When an ordered monolayer of the phosphonic acid C6H7O3P (R-PO(OH)2 → RPO3H* + ½ H2, R = phenyl) on (110) face of bare niobium is calculated with rev-vdW-DF2 (remark: this kind of calculation missed its lab check; at one density or more, a packing that reacted further is lower, so the layer may not last; at one density or more, a ring has leant over, and binds through its carbons; at one density or more, a proton has passed between the heads, so the equation gives their average form), the packing density with the lowest energy per molecule (out of 3.72, 4.34 and 5.21) is 3.72 molecules/nm².

When an ordered monolayer of the phosphonic acid C18H39O3P (R-PO(OH)2 → RPO3H* + ½ H2, R = octadecyl) on bare Cu(110) is calculated with BEEF-vdW on rev-vdW-DF2 geometries (remark: this kind of calculation missed its lab check), the packing density with the lowest energy per molecule (out of 3.19, 3.72 and 4.46) is 3.19 molecules/nm².

We ran r2SCAN+rVV10 on rev-vdW-DF2 geometries on an ordered monolayer of C6H6O (R-OH → RO* + H*, R = phenyl, H* on a surface anion) on bare rutile GeO2(110) (remark: this kind of calculation missed its lab check; sensitive to the slab's thickness; at one density or more, protons moved, so the layer isn't quite the equation's product) and found that its packing density with the lowest energy per molecule (out of 2.8, 3.74 and 4.2) is 2.80 molecules/nm².

When an ordered monolayer of the phosphonic acid C12H24F3O3P (R-PO(OH)2 → RPO3H* + ½ H2, R = 12,12,12-trifluorododecyl) on (111) face of bare aluminum is calculated with BEEF-vdW on rev-vdW-DF2 geometries (remark: this kind of calculation missed its lab check), the packing density with the lowest energy per molecule (out of 3.63, 4.15 and 4.84) is 3.63 molecules/nm².